Computed values

[PBEsol+D3(BJ)] MgAl2H8 (magnesium aluminium hydride) (P-3m1), freestanding sheet, 3-layer slab: electron affinity (EA) = 3.23 eV
[DFT-PBEsol] NaYPd10 (P6/mmm), neutral Pd vacancy (8-fold site), 36-atom supercell, elemental reference states: E_f = 1.33 eV
[DFT-r2SCAN] Si2CGe (P3m1): density of states within about 0.2 eV of the Fermi energy = 0.168 states/eV per atom
[DFT-PBE] orthorhombic platinum monosilicide, (0 0 1) face, 9.0 Å slab: surface energy per unit area = 1.45 J/m²
[DFT-PBEsol] MgZn5O6 (P31m), (10-10) surface, 14.6 Å film: VBM depth below vacuum = 6.27 eV
[rev-vdW-DF2] ScGe2SbS5 (P3m1), sheet, 2 layers: cleavage energy = 0.44 J/m²
[DFT-PBE] ScCl3 (scandium trichloride), Te on the Cl site in a sheet, sublattice concentration 1/24 (remark: doubtful): electron affinity (EA) = 5.81 eV
[DFT-PBE] C14 TiMn2, Hf on the Ti site, doped with 25% hafnium: density of states within about 0.4 eV of the Fermi energy = 1.347 states/eV per atom
[DFT-PBEsol] TiTaAl4 (Amm2), (010) surface, 3.9 Å film: E_vac − EF = 4.23 eV
[AM05] K3TaNb2O9 (P4mm), neutral Nb vacancy (site 1 of 2), 30-atom simulation cell (remark: doubtful: the moment doesn't fit the electron count, so bands are partly filled on this k-mesh): total magnetic moment per cell = 4.875 μ_B, highest spin moment of any atom = 0.716 μ_B
[PET-OMat-S (machine-learned potential)] ordered NiGe0.5Si0.5 (P21/m): compression modulus = 146 GPa
[DFT-PBE] As4P3Br3, neutral P vacancy (site 2 of 3) in a sheet, 30-atom simulation cell: geometric thickness (center to center of the outermost atoms) = 4.822 Å, average nearest-neighbor outward relaxation at the defect site = -0.101 Å, maximum host-atom displacement Δr_max = 1.988 Å